Calculated properties

Within HSE, NaLiScSbS4 (P2/m) is found to have a theoretical bandgap energy of 2.12 eV. Within r²SCAN, Zr2PdAl3 (P63/mmc) is found to have a theoretical bandgap energy of 0.00 eV. The (100) surface of HfNiGe2 (P4/nmm) (9.5 Å film) was studied in HSE, where its theoretical bandgap energy equals 0.00 eV. Within r²SCAN+rVV10, Co3Ni (Pmmn) is found to have a theoretical bandgap energy of 0.00 eV. Pd8Al2Sb (C2/m) was studied in GGA-PBEsol, where its theoretical bandgap energy equals 0.00 eV. the HfCoSi (100) surface (P4/nmm) (slab thickness = 5.5 Å) was studied in HSE, where its theoretical bandgap energy equals 0.00 eV. K2PbSn2Se4 (C2/m) was studied in HSE, where its theoretical bandgap energy equals 1.10 eV. Ga3Al2SbN3As3 (P31m) was studied in HSEsol (remark: doubtful: the cells may differ in a second way, such as a distortion that only some of them made, so their differences needn't come from the stated change), where its theoretical bandgap energy equals 0.00 eV. The (100) surface of Pt4Pd3Sb (I4/mmm) (4.0 Å film) was studied in HSE12s, where its theoretical bandgap energy equals 0.00 eV. Within rMS-RPBEl, a (11-20) thin film of HfTe (about 7 Å thick, with selenium in place of the outermost tellurium) (remark: doubtful: the gap is so narrow that the bands may be crossed or inverted) is found to have a theoretical bandgap energy of 0.05 eV. Ta2CrSe6 (C2/m) was studied in HSE, where its theoretical bandgap energy equals 0.00 eV. The (10-11) surface of VCu2 (P6/mmm) (10.0 Å film) was studied in HSE, where its theoretical bandgap energy equals 0.00 eV.